Computed values

La2Ni2Sn [Immm, No. 71], at the lattice parameters of La2Pd2Sn by HISS+SOC → N(E) within ~0.2 eV of EF 0.231 states/eV per atom
Ca2SnSe3 [P-3m1], on the lattice of Ca2SnS3 by WC → calculated min. direct gap 1.099 eV
Ba2Ca2P2O [I4/mmm, No. 139] by WC (remark: without LO-TO splitting) → highest phonon wavenumber at q = 0 (without LO–TO splitting) 376 cm-1
Mn2NiGe [P4/mmm, No. 123] by r2SCAN+rVV10 → cell volume per atom 13.1 Å^3/atom
Co4GeSi [P4/mmm, No. 123], at the lattice parameters of Pt4GeSi by HSE06 (remark: doubtful: the cell isn't fully relaxed) → calculated bandgap energy 0.00 eV
Mg2Y2LuIn [P-3m1, No. 164] by PBEsol → cell volume per atom 25.4 Å^3/atom
SrNi2In3 [P6/mmm, No. 191] by WC → N(E) within ~0.2 eV of EF 0.677 states/eV per atom
Cu2InAuSn2 [P-4m2, No. 115] by HISS → bulk modulus B 79 GPa